Ni9 Y2 Zr1 (R-3m) / r2SCAN / resistivity times mean free path along worst axis: 17.1 ×10⁻¹⁶ Ω m² / spin polarisation of current: 15 %